Relaxed structures from a DFT study of interstitial Cl in Mg3CdTe4 (P-43m)

They can include metastable forms and reference structures, such as a clean host or a free molecule. Learned potentials proposed many of the starting structures, and made any amorphous part.

A periodic cell (Cd12ClMg36Te48, charge -1), relaxed in r2SCAN+rVV10:
97
Lattice="6.4584 12.9167 6.4584 6.4584 6.4584 -12.9167 -6.4584 12.9167 -6.4584" pbc="T T T"
Te 1.626 20.98 -17.699
Mg 3.175 12.933 -16.111
Mg 3.236 19.371 -16.126
Mg 3.234 25.836 -16.135
Te 1.659 17.724 -14.564
Te 4.814 14.554 -14.528
Te 4.824 21.018 -14.529
Te 4.817 27.477 -14.537
Mg 3.218 16.143 -12.894
Cd 0.091 19.428 -12.949
Cd 6.454 19.381 -12.884
Mg 3.259 22.648 -12.896
Cd 6.465 25.856 -12.896
Cd 6.412 12.958 -12.809
Te 1.653 14.521 -11.271
Te 4.814 17.739 -11.261
Te -1.383 17.755 -11.281
Te 1.682 21.05 -11.273
Te 8.083 21.008 -11.251
Te 4.787 11.261 -11.242
Te 8.088 14.585 -11.222
Te 4.832 24.24 -11.245
Te 8.05 27.5 -11.231
Mg 6.459 9.688 -9.678
Mg 3.228 12.91 -9.664
Mg 3.225 19.378 -9.671
Mg 6.46 22.622 -9.666
Mg 0.069 16.121 -9.648
Mg 6.462 16.18 -9.646
Mg 3.226 25.864 -9.628
Mg 6.392 29.072 -9.635
Te 4.824 8.1 -8.082
Te 1.62 11.288 -8.094
Te 8.098 11.285 -8.087
Te -1.643 14.551 -8.089
Te 4.825 14.557 -8.076
Te 8.112 17.775 -8.074
Te 4.822 21.015 -8.085
Te 1.616 24.143 -8.134
Te 1.657 17.749 -8.049
Te 8.055 24.22 -8.049
Te 4.722 27.553 -8.006
Mg 3.226 9.714 -6.455
Cd -0.008 12.912 -6.454
Cd -0.052 19.401 -6.498
Mg 3.214 22.605 -6.453
Mg 9.721 22.603 -6.507
Cd 6.396 25.886 -6.459
Cd 6.468 12.92 -6.445
Mg -3.193 16.111 -6.36
Mg 3.232 16.144 -6.432
Mg 9.69 16.162 -6.439
Cd 6.463 19.393 -6.44
Mg 3.097 3.354 -6.258
Te 1.602 8.221 -4.826
Te -1.652 11.294 -4.82
Te 4.833 11.289 -4.817
Te 1.633 14.539 -4.809
Te 8.101 14.55 -4.817
Te -1.596 17.749 -4.782
Te 4.809 17.757 -4.822
Te 11.302 17.766 -4.843
Te 1.604 21.007 -4.839
Te 8.12 21.037 -4.849
Te 4.848 24.163 -4.828
Cl 1.691 4.75 -4.737
Mg 0.194 3.358 -3.339
Mg 3.098 6.269 -3.34
Mg 9.697 19.391 -3.258
Mg 6.412 9.629 -3.227
Mg -0.026 9.721 -3.202
Mg 3.228 12.905 -3.213
Mg 0.015 16.142 -3.204
Mg 6.443 16.145 -3.246
Mg 3.208 19.39 -3.233
Mg -0.01 22.607 -3.23
Mg 6.47 22.583 -3.232
Mg 3.256 25.738 -3.186
Te 4.729 8.015 -1.714
Te 8.067 17.773 -1.749
Te 1.624 11.294 -1.605
Te 4.818 14.546 -1.624
Te 1.625 17.754 -1.626
Te 4.789 21.033 -1.649
Te 1.614 24.165 -1.593
Te 1.633 4.829 -1.355
Mg 3.215 9.627 -0.031
Cd 6.414 12.816 -0.029
Mg 3.199 16.141 0.008
Cd 6.433 19.383 0.01
Mg 3.21 22.586 0.033
Te 4.767 11.227 1.629
Te 8.084 14.286 1.642
Te 4.685 17.772 1.642
Mg 3.275 12.945 3.245
Te 4.897 14.637 4.74
Cd 6.44 12.968 6.416

A periodic cell (Cd12ClMg36Te48, charge +1), relaxed in r2SCAN+rVV10:
97
Lattice="6.4584 12.9167 6.4584 6.4584 6.4584 -12.9167 -6.4584 12.9167 -6.4584" pbc="T T T"
Te 1.59 21.027 -17.771
Mg 0.025 16.124 -16.112
Te 4.819 14.574 -14.537
Te 1.678 17.73 -14.509
Te 4.782 27.462 -14.534
Cd 6.447 12.916 -12.91
Mg 3.06 15.954 -12.909
Cd -0.011 19.349 -12.897
Mg 3.228 22.606 -12.896
Cd 6.42 25.832 -12.909
Cd 6.452 32.253 -12.893
Mg 3.246 9.706 -12.841
Te 8.004 14.647 -11.298
Te -1.634 17.715 -11.27
Te 1.728 20.914 -11.298
Te 4.841 24.156 -11.254
Te 8.084 27.448 -11.282
Te 4.845 11.316 -11.235
Te 1.52 14.445 -11.211
Te 6.262 19.164 -11.172
Cl 4.131 17.044 -10.975
Te 8.23 21.129 -10.93
Mg 6.435 16.366 -9.775
Mg 3.442 19.332 -9.779
Mg 3.236 6.424 -9.657
Mg 6.46 9.683 -9.668
Mg -3.245 12.927 -9.662
Mg 9.64 12.979 -9.73
Mg 0.064 22.559 -9.737
Mg 3.222 25.786 -9.666
Mg 9.667 25.829 -9.675
Mg 0.006 9.682 -9.643
Mg 3.254 12.942 -9.639
Mg 0.017 16.176 -9.643
Mg 9.793 19.278 -9.46
Mg 6.383 22.703 -9.456
Te 4.88 14.647 -8.151
Te 4.843 8.061 -8.089
Te 1.657 11.283 -8.075
Te 8.137 11.28 -8.126
Te -1.651 14.578 -8.088
Te 1.712 17.803 -8.145
Te 1.623 24.152 -8.072
Te 4.811 27.451 -8.096
Te 4.782 21.002 -7.963
Te 11.321 21.046 -8.01
Te 8.116 24.256 -7.988
Te 8.092 17.701 -7.946
Cd 6.491 12.962 -6.562
Cd 0.027 19.42 -6.558
Mg 3.226 9.642 -6.47
Cd -0.008 12.923 -6.493
Mg -3.269 16.161 -6.48
Mg 3.246 16.168 -6.494
Mg 9.693 16.089 -6.356
Cd 6.47 19.391 -6.358
Mg 3.159 22.582 -6.364
Cd 6.348 25.794 -6.412
Mg 3.23 29.038 -6.446
Te 1.611 7.986 -4.907
Te 4.932 11.231 -4.942
Te -1.646 11.266 -4.865
Te 1.646 14.561 -4.876
Te -1.686 17.852 -4.938
Te 8.07 14.491 -4.783
Te 4.814 17.718 -4.791
Te 11.3 17.714 -4.778
Te 1.575 20.969 -4.774
Te 8.122 21.019 -4.758
Te 4.78 24.155 -4.758
Mg -0.033 9.579 -3.371
Mg 3.351 12.909 -3.425
Mg 0 16.271 -3.429
Mg -3.31 12.874 -3.339
Mg 3.22 6.441 -3.247
Mg 6.442 16.109 -3.22
Mg 3.213 19.348 -3.219
Mg -0.041 22.596 -3.209
Te 1.811 11.118 -1.942
Te -1.769 14.73 -1.925
Te 1.597 4.84 -1.652
Te 4.808 8.126 -1.696
Te 4.799 14.48 -1.645
Te 1.567 17.721 -1.647
Te 8.085 17.685 -1.636
Te 4.806 20.974 -1.634
Te 1.615 24.185 -1.636
Cd -0.024 12.873 -0.999
Mg 3.193 16.112 -0.113
Mg 3.239 9.675 0.01
Cd 6.46 12.884 0.01
Cd 6.392 19.266 -0.037
Mg 3.202 22.573 -0.023
Te 8.077 14.539 1.636
Te 4.722 17.652 1.632
Te 4.79 11.29 1.651
Mg 6.446 16.13 3.222

A periodic cell (Cd12ClMg36Te48, charge +1), relaxed in r2SCAN+rVV10:
97
Lattice="6.4584 12.9167 6.4584 6.4584 6.4584 -12.9167 -6.4584 12.9167 -6.4584" pbc="T T T"
Mg 0.031 16.145 -16.168
Te 1.849 23.885 -14.686
Te 1.68 17.72 -14.559
Te 4.809 27.495 -14.547
Mg 3.253 9.736 -12.914
Mg -3.217 16.147 -12.903
Mg 3.261 16.145 -12.898
Cd 0.044 19.332 -12.917
Mg 3.385 22.384 -12.91
Te 1.507 14.55 -11.445
Te 4.864 11.314 -11.253
Te -1.594 17.722 -11.271
Te 1.689 20.931 -11.254
Te 4.824 24.184 -11.349
Te 8.054 14.523 -11.18
Te 4.906 17.644 -11.209
Mg 3.067 12.907 -9.887
Mg 6.466 9.562 -9.788
Mg 3.257 6.476 -9.688
Mg 0.034 9.743 -9.679
Mg -3.199 12.919 -9.689
Mg 0.066 16.151 -9.685
Mg 3.294 19.3 -9.661
Mg 6.455 22.613 -9.707
Mg 3.192 25.711 -9.738
Mg 0.035 22.389 -9.556
Mg 6.449 16.027 -9.474
Cl 4.167 14.827 -8.808
Te 4.717 27.483 -8.224
Te 4.869 8.077 -8.076
Te 1.71 11.315 -8.077
Te -1.583 14.546 -8.113
Te 8.096 17.872 -8.131
Te 4.819 21.037 -8.109
Te 1.579 24.188 -8.107
Te 8.087 24.198 -8.113
Te 1.759 17.648 -8.038
Te 6.29 14.654 -6.654
Mg 9.813 16.378 -6.554
Cd 6.337 25.813 -6.598
Mg 3.16 9.555 -6.466
Mg -3.205 9.7 -6.458
Cd 6.454 11.899 -6.483
Cd 0.036 12.934 -6.452
Cd -6.394 12.952 -6.536
Mg 3.502 16.031 -6.498
Mg -3.16 16.134 -6.471
Mg 3.227 22.62 -6.476
Cd -0.049 6.482 -6.418
Cd 0.108 19.262 -6.412
Cd 6.497 19.486 -6.436
Te -4.741 14.506 -4.876
Te 1.775 14.542 -4.896
Te 1.616 8.035 -4.762
Te -1.574 11.264 -4.84
Te -1.577 17.686 -4.781
Te 11.379 17.829 -4.82
Te 4.808 17.879 -4.831
Te 1.624 21.049 -4.842
Te 8.145 21.07 -4.794
Te 4.829 24.2 -4.846
Te 8.234 14.927 -4.691
Te 4.712 10.976 -4.626
Mg 0.03 3.243 -3.234
Mg 3.262 6.419 -3.202
Mg -3.214 6.458 -3.225
Mg 0.021 9.678 -3.196
Mg -3.172 12.88 -3.247
Mg 3.254 12.922 -3.204
Mg 0.113 16.098 -3.246
Mg -3.175 19.362 -3.235
Mg 3.214 19.47 -3.221
Mg -0.011 22.625 -3.244
Mg 6.381 16.385 -3.109
Te -1.477 14.422 -1.666
Te 4.846 14.588 -1.656
Te 1.655 17.777 -1.654
Te 1.665 24.182 -1.663
Te 1.661 4.801 -1.613
Te -1.622 8.085 -1.623
Te 1.71 11.226 -1.615
Te 8.133 17.829 -1.559
Te 4.859 21.054 -1.638
Te 4.829 7.963 -1.501
Cd 0.035 6.465 -0.011
Cd 6.448 12.949 0.006
Mg 3.221 16.169 -0.018
Cd 0.017 19.407 -0.019
Mg 3.237 9.637 0.083
Cd 0.074 12.797 0.063
Te 4.816 11.315 1.639
Te 8.114 14.548 1.636
Te 1.631 14.581 1.604
Te 4.816 17.724 1.644
Te 1.661 21.01 1.629
Mg 3.251 13.006 3.198
Te 4.84 14.599 4.824

A periodic cell (Cd6ClMg18Te24, charge +1), relaxed in r2SCAN+rVV10:
49
Lattice="6.4584 -6.4584 6.4584 6.4584 -6.4584 -6.4584 6.4584 12.9167 0" pbc="T T T"
Cd 12.65 6.431 -6.259
Te 8.105 -4.903 -4.876
Te 8.088 1.623 -4.769
Te 11.252 -1.646 -4.743
Te 11.151 4.835 -4.547
Mg 6.558 -3.233 -3.257
Mg 9.748 -6.439 -3.222
Mg 12.932 -3.24 -3.21
Mg 9.684 0.008 -3.162
Mg 6.551 3.349 -3.242
Mg 12.956 3.252 -3.13
Mg 9.648 6.615 -3.06
Te 14.621 -1.668 -1.659
Te 8.118 -8.01 -1.606
Te 11.3 -4.795 -1.601
Te 4.836 -4.654 -1.597
Te 8.112 -1.644 -1.59
Te 11.29 1.645 -1.604
Te 5.035 1.795 -1.576
Te 8.03 4.968 -1.577
Cl 2.737 -0.902 -1.276
Mg 9.754 -9.63 -0.065
Cd 12.949 -0.052 -0.098
Mg 9.617 3.265 -0.096
Cd 12.941 -6.432 -0.01
Cd 6.501 -6.323 -0.028
Mg 9.708 -3.216 0.048
Mg 3.175 -3.099 -0.004
Mg 3.267 3.214 0.012
Cd 6.483 -0.021 0.059
Mg 16.074 -3.136 0.167
Cd 6.54 6.456 0.28
Te 14.655 1.57 1.48
Te 11.179 4.949 1.45
Te 11.359 -8.114 1.62
Te 11.329 -1.578 1.633
Te 8.142 1.677 1.647
Te 8.177 -4.852 1.718
Te 4.891 -1.66 1.714
Te 8.193 8.157 1.779
Mg 12.725 3.076 2.607
Mg 10.033 -6.289 3.195
Mg 9.746 0.062 3.174
Mg 6.61 -3.172 3.28
Mg 9.768 6.473 3.3
Te 4.939 -4.802 4.826
Te 8.233 -1.531 4.86
Te 11.396 1.765 5.053
Te 13.424 3.85 5.103

A periodic cell (Cd6ClMg18Te24, charge +1), relaxed in HSE06 with forces of up to 0.13 eV/Å left:
49
Lattice="6.4584 -6.4584 6.4584 6.4584 -6.4584 -6.4584 6.4584 12.9167 0" pbc="T T T"
Te 11.29 -1.591 -4.798
Te 8.083 1.649 -4.633
Te 11.181 4.53 -4.626
Cl 8.805 -4.395 -4.107
Mg 6.512 -3.257 -3.413
Mg 9.763 6.487 -3.192
Mg 9.745 0.006 -3.131
Mg 13.028 3.111 -3.098
Mg 6.44 3.305 -3.106
Mg 9.894 -6.347 -3.043
Te 8.276 11.07 -1.762
Te 11.201 -10.869 -1.734
Te 8.092 -7.943 -1.674
Te 4.977 -4.815 -1.69
Te 8.053 -1.637 -1.653
Te 14.638 -1.671 -1.588
Te 8.166 4.879 -1.581
Te 11.416 -4.702 -1.479
Te 11.357 1.596 -1.519
Te 4.774 1.755 -1.484
Mg 16.087 -3.39 0.04
Mg 3.409 -3.29 0.014
Mg 9.682 -3.14 0.037
Cd 12.985 -0.075 0.049
Cd 6.537 0.09 -0.039
Mg 9.755 3.266 0.03
Mg 9.608 -9.426 0.099
Cd 6.516 -6.375 0.071
Cd 12.959 -6.387 0.14
Mg 3.087 3.258 0.117
Cd 6.557 6.463 0.108
Cd 6.544 11.995 0.105
Te 13.137 -11.076 0.223
Te 4.798 -1.459 1.593
Te 14.678 1.594 1.574
Te 8.147 1.686 1.65
Te 11.248 -7.934 1.749
Te 8.081 -4.703 1.709
Te 11.301 -1.601 1.699
Te 11.407 4.824 1.668
Te 8.276 8.089 1.727
Mg 6.556 -2.903 3.164
Mg 12.984 3.088 3.162
Mg 6.497 3.279 3.224
Mg 9.679 -6.279 3.339
Mg 9.773 0.106 3.264
Mg 9.804 6.359 3.301
Te 8.153 -1.453 4.897
Te 11.399 1.645 4.907

A periodic cell (Cd6ClMg18Te24, net moment 1 μB), relaxed in HSE06:
49
Lattice="6.4584 -6.4584 6.4584 6.4584 -6.4584 -6.4584 6.4584 12.9167 0" pbc="T T T"
Te 7.053 -4.412 -5.825
Te 11.284 -1.591 -4.807
Te 11.227 4.713 -4.764
Te 8.146 1.657 -4.631
Cl 9.17 -4.38 -3.711
Mg 6.578 -3.24 -3.299
Mg 12.895 -3.218 -3.196
Mg 13.017 3.237 -3.203
Mg 9.755 6.499 -3.198
Mg 9.778 0.021 -3.116
Mg 6.427 3.271 -3.138
Mg 10.007 -6.441 -2.9
Te 8.167 -8.048 -1.599
Te 4.938 -4.792 -1.643
Te 8.105 -1.6 -1.591
Te 14.585 -1.647 -1.631
Te 11.391 1.669 -1.576
Te 8.128 4.877 -1.622
Te 4.781 1.712 -1.507
Te 11.564 -4.79 -1.324
Cd 6.526 -6.418 0.036
Mg 16.086 -3.301 0.036
Mg 3.318 -3.219 0.004
Mg 9.739 -3.186 0.035
Cd 6.48 0.042 0.015
Cd 12.99 -0.02 0.027
Mg 9.725 3.263 -0.018
Cd 6.435 6.469 -0.018
Mg 9.781 -9.636 0.054
Mg 3.11 3.227 0.138
Cd 13.097 -6.541 0.224
Te 14.643 1.623 1.617
Te 8.096 1.717 1.618
Te 11.339 4.83 1.617
Te 8.103 8.119 1.57
Te 8.088 -4.728 1.672
Te 4.828 -1.561 1.672
Te 11.314 -1.578 1.679
Te 11.253 -7.995 1.769
Mg 9.617 6.403 3.119
Mg 9.702 0.103 3.2
Mg 12.958 3.177 3.166
Mg 9.669 -6.315 3.291
Mg 6.478 -3.14 3.285
Te 14.619 4.742 4.74
Te 11.157 8.111 4.682
Te 8.169 -1.53 4.818
Te 11.299 1.686 4.824
Cd 12.64 6.031 6.175

A periodic cell (Cd6ClMg18Te24, charge -1), relaxed in HSE06:
49
Lattice="6.4584 -6.4584 6.4584 6.4584 -6.4584 -6.4584 6.4584 12.9167 0" pbc="T T T"
Te 7.824 -4.88 -4.871
Te 11.294 -1.408 -4.857
Te 11.184 4.735 -4.862
Te 8.088 1.621 -4.815
Mg 9.793 -6.287 -3.357
Mg 9.649 6.419 -3.269
Mg 6.378 -3.261 -3.211
Mg 9.691 0.053 -3.197
Mg 12.917 3.265 -3.246
Te 14.449 -1.734 -1.751
Te 8.149 -8.028 -1.746
Te 8.129 -1.702 -1.682
Te 4.837 1.579 -1.746
Te 11.307 1.677 -1.626
Te 8.071 4.813 -1.634
Te 11.219 8.037 -1.647
Te 11.311 -4.893 -1.389
Cd 6.488 -6.478 -0.073
Mg 16.054 -3.27 -0.078
Cd 19.225 -0.079 -0.061
Cd 12.925 -0.05 -0.068
Mg 16.096 3.235 -0.069
Cd 6.474 6.565 -0.066
Cd 6.489 -0.052 -0.033
Mg 9.699 3.235 0.009
Mg 9.685 9.674 -0.018
Cd 12.979 -6.597 0.075
Mg 9.682 -3.241 0.06
Mg 3.332 3.089 0.17
Te 11.213 -8.157 1.64
Te 8.049 -4.844 1.631
Te 4.853 -1.755 1.62
Te 11.293 -1.619 1.634
Te 8.194 1.584 1.617
Te 14.54 1.611 1.58
Te 11.293 4.854 1.6
Te 8.09 8.128 1.625
Cl 4.718 1.705 1.708
Mg 6.252 3.08 3.099
Mg 9.655 -6.475 3.19
Mg 12.905 -3.242 3.199
Mg 12.92 3.232 3.162
Mg 9.61 6.407 3.19
Mg 6.462 -3.268 3.274
Mg 9.678 -0.058 3.265
Te 11.267 1.675 4.752
Te 14.521 4.804 4.806
Te 11.19 8.052 4.768
Te 8.167 -1.755 4.893

A periodic cell (Cd6ClMg18Te24, net moment 1 μB), relaxed in HSE06:
49
Lattice="6.4584 -6.4584 6.4584 6.4584 -6.4584 -6.4584 6.4584 12.9167 0" pbc="T T T"
Te 7.722 -5.035 -4.871
Te 8.051 1.568 -4.81
Te 11.183 4.69 -4.806
Te 11.74 -1.003 -4.445
Mg 9.749 -6.238 -3.355
Mg 9.665 6.419 -3.25
Mg 6.363 -3.29 -3.23
Mg 12.949 3.26 -3.213
Mg 9.598 0.11 -3.076
Te 4.829 1.447 -1.835
Te 8.159 -8.016 -1.723
Te 8.108 -1.747 -1.678
Te 14.571 -1.736 -1.653
Te 8.086 4.747 -1.658
Te 11.341 1.666 -1.577
Te 11.208 8.056 -1.614
Te 11.349 -4.914 -1.473
Cd 6.615 6.62 -0.203
Cd 6.491 -0.039 -0.063
Mg 3.005 2.691 -0.149
Mg 16.076 3.187 -0.09
Cd 12.927 6.432 -0.072
Mg 9.692 -3.298 0.022
Mg 16.105 -3.343 -0.002
Mg 3.255 -3.17 0.004
Cd 12.956 -0.088 -0.042
Mg 9.694 3.211 0.046
Cd 12.928 -6.624 0.078
Te 11.202 -8.217 1.603
Te 8.02 -4.829 1.619
Te 11.278 -1.66 1.602
Te 4.847 -1.595 1.635
Te 8.142 1.552 1.623
Te 14.543 1.58 1.592
Cl 4.554 2.421 1.64
Te 11.294 4.836 1.601
Te 8.129 8.144 1.631
Mg 9.59 -6.557 3.105
Mg 12.905 3.194 3.149
Mg 12.871 -3.263 3.182
Mg 6.435 -3.219 3.243
Mg 9.687 -0.091 3.226
Mg 6.408 3.115 3.208
Mg 9.642 6.398 3.191
Te 11.255 1.628 4.744
Te 11.212 8.058 4.746
Te 14.5 4.768 4.79
Te 8.165 -1.744 4.898
Cd 12.672 6.263 6.341

A periodic cell (Cd6ClMg18Te24, charge +2, net moment 1 μB), relaxed in HSE06 with forces of up to 0.19 eV/Å left:
49
Lattice="6.4584 -6.4584 6.4584 6.4584 -6.4584 -6.4584 6.4584 12.9167 0" pbc="T T T"
Te 11.425 -1.544 -4.692
Te 8.099 1.621 -4.654
Te 11.242 4.625 -4.646
Cl 8.581 -4.402 -4.335
Mg 6.616 -3.112 -3.16
Mg 9.765 6.515 -3.185
Mg 9.799 -6.279 -3.124
Mg 13.005 -3.225 -3.149
Mg 9.787 0.051 -3.121
Mg 13.043 3.16 -3.1
Mg 6.504 3.287 -3.091
Te 10.846 -10.842 -2.054
Te 8.311 11.044 -1.774
Te 8.077 -7.881 -1.674
Te 4.994 -4.791 -1.678
Te 8.214 4.868 -1.569
Te 11.374 -4.753 -1.503
Te 14.625 -1.69 -1.51
Te 8.199 -1.584 -1.531
Te 11.385 1.637 -1.523
Te 4.824 1.729 -1.473
Te 12.741 -11.014 -0.116
Cd 6.497 12.041 -0.053
Mg 3.427 -3.281 0.037
Cd 6.584 0.111 0.013
Mg 9.558 -9.369 0.105
Cd 6.488 -6.367 0.1
Cd 12.958 -6.401 0.121
Mg 16.134 -3.373 0.087
Mg 9.751 -3.192 0.125
Cd 12.957 -0.05 0.065
Mg 9.765 3.233 0.062
Cd 6.579 6.471 0.055
Mg 3.361 3.326 0.232
Te 4.795 -1.425 1.6
Te 14.692 1.608 1.563
Te 11.346 -1.619 1.746
Te 8.186 1.653 1.728
Te 11.424 4.788 1.672
Te 8.245 8.117 1.698
Te 11.325 -8.008 1.765
Te 8.092 -4.745 1.752
Mg 6.548 -2.912 3.116
Mg 12.982 3.052 3.177
Mg 9.636 6.212 3.163
Mg 9.733 -6.322 3.345
Mg 9.764 0.006 3.322
Te 11.368 1.617 4.912
Te 8.145 -1.633 5.003

A periodic cell (Cd6ClMg18Te24, charge +1), relaxed in DD-RSH-CAM with forces of up to 0.26 eV/Å left:
49
Lattice="6.4584 -6.4584 6.4584 6.4584 -6.4584 -6.4584 6.4584 12.9167 0" pbc="T T T"
Te 11.284 -1.598 -4.795
Te 8.085 1.652 -4.631
Te 11.179 4.53 -4.624
Cl 8.796 -4.403 -4.118
Mg 6.511 -3.258 -3.416
Mg 9.763 6.486 -3.193
Mg 9.744 0.006 -3.132
Mg 13.027 3.113 -3.097
Mg 6.439 3.304 -3.107
Mg 9.888 -6.341 -3.049
Te 8.28 11.068 -1.765
Te 11.219 -10.874 -1.715
Te 8.099 -7.947 -1.678
Te 4.973 -4.812 -1.695
Te 8.057 -1.643 -1.659
Te 14.644 -1.674 -1.593
Te 8.168 4.875 -1.584
Te 11.411 -4.699 -1.485
Te 11.353 1.599 -1.522
Te 4.77 1.759 -1.487
Mg 16.088 -3.388 0.043
Mg 3.41 -3.288 0.012
Mg 9.682 -3.141 0.037
Cd 12.985 -0.076 0.049
Cd 6.537 0.089 -0.04
Mg 9.756 3.267 0.031
Mg 9.611 -9.428 0.1
Cd 6.516 -6.375 0.071
Cd 12.959 -6.386 0.138
Mg 3.083 3.255 0.117
Cd 6.556 6.463 0.109
Cd 6.542 11.997 0.102
Te 13.132 -11.069 0.219
Te 4.795 -1.463 1.599
Te 14.682 1.599 1.578
Te 8.085 -4.699 1.714
Te 11.297 -1.605 1.703
Te 8.15 1.69 1.653
Te 11.402 4.822 1.674
Te 8.283 8.095 1.733
Te 11.243 -7.937 1.752
Mg 6.556 -2.905 3.168
Mg 12.986 3.091 3.164
Mg 6.497 3.279 3.224
Mg 9.679 -6.279 3.339
Mg 9.773 0.106 3.263
Mg 9.81 6.364 3.307
Te 8.158 -1.457 4.892
Te 11.394 1.651 4.903

A periodic cell (Cd6ClMg18Te24, net moment 1 μB), relaxed in DD-RSH-CAM with forces of up to 0.13 eV/Å left:
49
Lattice="6.4584 -6.4584 6.4584 6.4584 -6.4584 -6.4584 6.4584 12.9167 0" pbc="T T T"
Te 7.059 -4.409 -5.819
Te 11.28 -1.597 -4.801
Te 11.225 4.711 -4.759
Te 8.148 1.662 -4.629
Cl 9.166 -4.388 -3.716
Mg 6.577 -3.239 -3.297
Mg 12.896 -3.219 -3.195
Mg 13.017 3.237 -3.203
Mg 9.755 6.498 -3.198
Mg 9.777 0.023 -3.117
Mg 6.427 3.271 -3.138
Mg 10.005 -6.438 -2.903
Te 8.171 -8.051 -1.604
Te 4.933 -4.789 -1.647
Te 14.59 -1.651 -1.635
Te 8.112 -1.605 -1.595
Te 11.387 1.673 -1.579
Te 8.131 4.873 -1.625
Te 4.777 1.716 -1.511
Te 11.56 -4.786 -1.329
Cd 6.526 -6.418 0.036
Mg 16.087 -3.3 0.037
Mg 3.317 -3.218 0.004
Mg 9.74 -3.187 0.037
Cd 6.48 0.041 0.015
Cd 12.99 -0.021 0.027
Mg 9.725 3.263 -0.018
Cd 6.434 6.469 -0.018
Mg 9.779 -9.636 0.054
Mg 3.111 3.227 0.139
Cd 13.096 -6.539 0.223
Te 14.646 1.626 1.622
Te 8.1 1.72 1.621
Te 11.334 4.827 1.623
Te 8.107 8.123 1.574
Te 8.092 -4.725 1.676
Te 4.824 -1.564 1.677
Te 11.31 -1.581 1.682
Te 11.249 -8 1.771
Mg 9.62 6.407 3.122
Mg 9.701 0.102 3.2
Mg 12.959 3.179 3.167
Mg 9.67 -6.317 3.291
Mg 6.478 -3.141 3.284
Te 14.624 4.739 4.737
Te 11.157 8.118 4.682
Te 8.172 -1.535 4.813
Te 11.294 1.691 4.82
Cd 12.635 6.031 6.171

A periodic cell (Cd6ClMg18Te24, charge -1), relaxed in DD-RSH-CAM:
49
Lattice="6.4584 -6.4584 6.4584 6.4584 -6.4584 -6.4584 6.4584 12.9167 0" pbc="T T T"
Te 7.818 -4.878 -4.859
Te 11.284 -1.402 -4.851
Te 11.186 4.742 -4.857
Te 8.091 1.626 -4.816
Mg 9.803 -6.287 -3.367
Mg 9.648 6.424 -3.27
Mg 6.375 -3.256 -3.207
Mg 9.688 0.059 -3.193
Mg 12.92 3.268 -3.248
Te 14.451 -1.734 -1.753
Te 4.839 1.58 -1.76
Te 8.152 -8.028 -1.745
Te 8.128 -1.7 -1.68
Te 11.309 1.683 -1.628
Te 8.073 4.811 -1.64
Te 11.215 8.042 -1.646
Te 11.306 -4.887 -1.387
Cd 6.488 -6.474 -0.072
Mg 16.058 -3.265 -0.076
Cd 12.921 -0.052 -0.07
Cd 19.232 -0.079 -0.06
Mg 16.097 3.234 -0.069
Cd 6.47 6.556 -0.064
Cd 6.485 -0.048 -0.031
Mg 9.7 3.236 0.007
Mg 9.682 9.672 -0.014
Cd 12.978 -6.593 0.073
Mg 9.677 -3.241 0.063
Mg 3.337 3.079 0.172
Te 11.213 -8.16 1.639
Te 8.049 -4.843 1.638
Te 4.858 -1.768 1.62
Te 11.288 -1.619 1.637
Te 8.205 1.582 1.615
Te 14.536 1.613 1.579
Te 11.292 4.852 1.601
Te 8.086 8.123 1.625
Cl 4.725 1.698 1.7
Mg 6.25 3.074 3.089
Mg 9.656 -6.477 3.188
Mg 12.904 -3.24 3.194
Mg 12.916 3.231 3.165
Mg 9.61 6.405 3.188
Mg 6.46 -3.273 3.279
Mg 9.679 -0.057 3.268
Te 11.265 1.674 4.756
Te 14.527 4.801 4.803
Te 11.188 8.048 4.772
Te 8.166 -1.756 4.891

A periodic cell (Cd6ClMg18Te24, net moment 1 μB), relaxed in DD-RSH-CAM:
49
Lattice="6.4584 -6.4584 6.4584 6.4584 -6.4584 -6.4584 6.4584 12.9167 0" pbc="T T T"
Te 7.727 -5.03 -4.867
Te 8.055 1.573 -4.808
Te 11.179 4.686 -4.803
Te 11.738 -1.005 -4.434
Mg 9.751 -6.237 -3.357
Mg 9.665 6.419 -3.251
Mg 6.362 -3.29 -3.23
Mg 12.949 3.261 -3.213
Mg 9.595 0.112 -3.073
Te 4.825 1.451 -1.839
Te 8.164 -8.019 -1.727
Te 8.11 -1.75 -1.682
Te 14.571 -1.742 -1.66
Te 8.089 4.742 -1.662
Te 11.337 1.67 -1.581
Te 11.203 8.06 -1.618
Te 11.344 -4.908 -1.476
Cd 6.617 6.621 -0.205
Cd 6.489 -0.037 -0.061
Mg 3.011 2.69 -0.145
Mg 16.076 3.188 -0.089
Cd 12.927 6.432 -0.072
Mg 9.691 -3.297 0.023
Mg 16.104 -3.341 -0.003
Mg 3.254 -3.171 0.006
Cd 12.954 -0.089 -0.042
Mg 9.695 3.211 0.046
Cd 12.929 -6.624 0.077
Te 11.198 -8.22 1.607
Te 8.024 -4.825 1.623
Te 11.274 -1.664 1.606
Te 4.843 -1.599 1.638
Te 8.145 1.556 1.626
Te 14.547 1.583 1.596
Cl 4.561 2.416 1.634
Te 11.29 4.832 1.605
Te 8.13 8.146 1.635
Mg 9.592 -6.557 3.104
Mg 12.87 -3.264 3.181
Mg 6.434 -3.22 3.242
Mg 9.686 -0.091 3.226
Mg 6.406 3.111 3.204
Mg 12.905 3.193 3.15
Mg 9.642 6.399 3.191
Te 11.251 1.631 4.742
Te 11.208 8.062 4.742
Te 14.506 4.764 4.785
Te 8.171 -1.752 4.895
Cd 12.674 6.264 6.341
